Simulation summary

- Cs2SeSO5 (#1): DFT-LDA average volume per atom 21.1 Å^3/atom
- CdLa2PbO6 (R3): DFT (PBEsol) static dielectric constant 19.4
- SrPbSe2 (#166): PET-MAD-S 1.6 (machine-learned potential) average volume per atom 30.3 Å^3/atom
- LiLa2RuO6 (#14): AM05 (remark: not the ground state; doubtful: it includes the strain energy of another functional's geometry) formation energy from the elements -2.41 eV atom⁻¹
- LiTlCl2 (#63), +3% biaxial strain in the (010) plane: r2SCAN meta-GGA d_max from Tl to its first coordination shell 3.274 Å, strain component in the direction normal to (010) -3.241 %
- Rb2S (#136): r2SCAN meta-GGA calculated Eg (direct) 1.548 eV
- CdHfZn (#107): DFT (PBEsol) formation energy from the elements -0.11 eV atom⁻¹
- AlHf4N4 (#87): HSE06 hybrid DFT average volume per atom 12.2 Å^3/atom
- Ca2SnSe3 (#164): PBEsol on HSE06 bands with spin–orbit coupling mean mobility of electrons over crystal directions at 300 K 93.81 cm²/Vs, electron mobility (⊥ c, 300 K) 109.8 cm²/Vs, c-axis electron mobility μn (300 K) 61.75 cm²/Vs, isotropically averaged hole mobility (T = 300 K) 48.65 cm²/Vs, in-plane (ab) hole mobility at 300 K 36.70 cm²/Vs, mobility of holes in the c direction at 300 K 72.56 cm²/Vs
- PbHg3S4 (#121): DFT (PBEsol) calculated Eg (direct) 1.383 eV
- Sr4BaO5 (#139): MACE-MPA-0 (machine-learned potential) elastic stiffness c44 47.45 GPa, isotropic Poisson ratio (VRH) 0.241, longitudinal sound velocity vl (polycrystalline) 5.342 km/s, aggregate shear-wave velocity VS 3.121 km/s, Debye temperature from elastic wave velocities 389.7 K
- SrCu2SiS3Se (#1), +0.8% biaxial strain in the (001) plane: DFT (PBEsol) energy relative to the unstrained structure 1.062 meV per atom, ⟨σ∥⟩ (tension positive) 1.036 GPa
- TiBiSe2 (P-6m2): rSCAN (remark: doubtful) DOS within ~0.2 eV of EF 0.321 states/eV per atom
- Mg3BeH4F4 (#5): DFT (PBEsol) average high-frequency dielectric constant 1.839, static refractive index n(0) averaged over directions 1.356
- SnMgSeTe (P63mc): r2SCAN+rVV10 (remark: without LO-TO splitting) highest phonon wavenumber at q = 0 (without LO–TO splitting) 292 cm^-1
- WMoCo2 (#65): DFT (PBEsol) compression modulus 295 GPa
- NiB4 (#166): r2SCAN meta-GGA average volume per atom 7.3 Å^3/atom
- MgK2ZnF6 (#225): GAM (remark: without LO-TO splitting) highest phonon wavenumber at q = 0 (without LO–TO splitting) 488 cm^-1
- BaCaTe2 (#123): r2SCAN-L formation energy from the elements -1.86 eV atom⁻¹
- Cu2Ga2SeTe3 (#5), -3.6% biaxial strain in the (001) plane, other dimensions held: PET-OMat-S (machine-learned potential) (remark: without LO-TO splitting) highest phonon wavenumber at q = 0 (without LO–TO splitting) 238 cm^-1
- Nb4CuGa (#97): HSE06 hybrid DFT DOS within ~0.2 eV of EF 0.586 states/eV per atom, Voigt–Reuss–Hill shear modulus 99.23 GPa, polycrystalline Young's modulus (Hill) 252.7 GPa, elastic stiffness c11 278.0 GPa, elastic stiffness c12 150.6 GPa, elastic stiffness c13 122.7 GPa
- KNaZn2As2 (#164): DFT (PBEsol) calculated Eg (direct) 0.448 eV
- Ta3In (#123), +1.2% biaxial strain in the (100) plane: HSE06 hybrid DFT average volume per atom 18.9 Å^3/atom
- NbPd2 (#71), at 2 GPa: DFT-LDA average volume per atom 14.8 Å^3/atom